Simulation summary

Ni monomer on bare NiAl(110)
functional: rev-vdW-DF2
remark: the same calculation in r2SCAN+rVV10 missed its lab check on barriers
E$_d$ (hopping, easiest direction): 0.418 eV

gas-phase dissociation Hf(MeCp)2Me(OMe)⁺ → Hf(MeCp)Me(OMe) + MeCp⁺
functional: ωB97M-V//ωB97X-D3(BJ)
remark: not checked against measurements; a ground state's spin is unsure
reaction energy for dissociation at 0 K: 4.62 eV

polar dissociation of an isolated Pb(OH)$_3$ molecule to Pb(OH)$_2$⁺ and OH⁻ by electron impact
functional: ωB97M-V//ωB97X-D3(BJ)
remark: not checked against measurements
0 K thermochemical threshold energy: 8.68 eV

gaseous YCl3(NCMe), name: (acetonitrile)trichloroyttrium
functional: PBE0-D3(BJ)//ωB97X-D3(BJ)
remark: not checked against measurements
ionization energy without geometry relaxation: 10.02 eV
IE_ad: 9.40 eV
EA_v: 0.39 eV
AEA: 1.43 eV
first VDE of the corresponding monoanion: 2.97 eV

a-In–Ga–Zn–O with cation ratio In:Ga:Zn = 2:1:1, nearest metal to an H on metal at an O vacancy holding one H (charge +1)
functional: HSE06 ΔSCF on r²SCAN geometries
remark: not checked against measurements; a learned potential made the glass; without the cell's charged background, about 0.2 eV higher per unit of positive charge; some sites include a lasting rearrangement of the glass
In 3d core-level shift (CLS) averaged over 7 In sites and referenced to the mean In binding energy in the defect-free film: 0.16 eV
ΔE$_B$(In 3d) relative to the In average in the defect-free film (minimum of 7 In sites): -0.15 eV
In 3d core-level shift (CLS) from the mean In 3d BE of the defect-free film, maximum across the 7 sites that are In: 0.37 eV
Zn 2p core-level shift (CLS) averaged over 6 Zn sites and referenced to the mean Zn binding energy in the defect-free film: 0.43 eV
ΔE$_B$(Zn 2p) relative to the Zn average in the defect-free film (minimum of 6 Zn sites): 0.18 eV
Zn 2p core-level shift (CLS) from the mean Zn 2p BE of the defect-free film, maximum across the 6 sites that are Zn: 0.85 eV

wurtzite GaN, fluorine interstitial paired with nitrogen-site phosphorus, charge +3, atom: P with 2 N at 1.71 to 1.79 Å and 3 Ga at 2.15 to 2.59 Å, part of the defect
functional: DFT-r2SCAN
ground-state partial charge on phosphorus from Bader analysis: 1.01 e

amorphous Al2O3 with 7.2 OH per nm², full inhibitor layer of 1-hexyne (bound by BuCCH + H* → C6H11*), 1.11 nm² cell, 3.6 molecules per nm²
functional: ωB97M-V//r²SCAN+rVV10
remark: r2SCAN+rVV10 missed its lab check on layers' densities and losses; one patch of a glass that a learned potential made; sensitive to the site; the slab has a lower form; this layer may not form
total reaction energy of the layer divided by its number of molecules: -1.86 eV
reaction energy for returning the most weakly bound molecule to the layer: -1.75 eV

model 2 of the SiO$_2$/Si(001) interface, Si dangling bond (backed by three Si, a centre of the Pb family) near the interface, 1.2 Å into the Si from interface 2, total charge 0, reaction: Si-H + H′2 → Si-H′ + HH′
functional: DFT-r2SCAN
remark: one path at one site in one model; the reactants have a lower arrangement; the same calculation in HSE06 missed its lab check
forward barrier height: 2.36 eV
energy change of the reaction (products minus reactants): -0.14 eV

the gas-phase dissociative electron attachment e⁻ + CuH2 → CuH + H⁻
functional: CCSD(T)//ωB97X-D3(BJ)
remark: not checked against measurements
0 K thermochemical threshold energy: 0.49 eV

Dy-doped wurtzite AlN with Dy on 8.33% of cation sites, σ = 0, Al$_{44}$Dy$_4$N$_{48}$ SQS (one configuration), lowest path found for P reversal of 48 f.u., no constraint on the path
functional: HSE06 on r²SCAN+rVV10 geometries
remark: not checked against measurements
ferroelectric switching energy barrier: 69.3 meV per formula unit

2 In atoms clustered on an α-cristobalite SiO$_2$(101) surface having 4.9 single surface hydroxyls (one OH per Si) per nm², most stable structure located, not reacted with the substrate
functional: DFT-PBEsol
remark: the same calculation in r2SCAN+rVV10 missed its lab check
energy per atom to break the cluster up completely into isolated adatoms on the surface: 0.40 eV
energy cost of splitting off one atom as an isolated adatom: 0.80 eV
E$_{bind}$ per atom, free-atom reference (positive = stable): 1.00 eV

Mo1 Si2 (space group No. 139), self-supporting film (orientation (001), thickness 1.17 nm), 9-atomic-layer slab, both surfaces Si-terminated, unrelaxed spacing of 1.29 Å to the subsurface Mo layer, ordered H adlayer (9.7 atoms/nm²) on the top surface, T = 300 K, transport along [010]
functional: PBEsol on rescaled r²SCAN geometries
remark: not checked against measurements
ballistic conductance divided by width (G$_b$/W): 5.81 G₀/nm
ballistic Landauer conductance per cross-sectional area G/A: 0.384 ×10¹⁵ S/m²
ballistic G/A as a fraction of the bulk value: 3.27
ratio of electrical conductivity to that of the bulk for a common constant relaxation time: 2.04
fraction of the adsorbate-free film's ballistic conductance along the same lattice direction: 1.52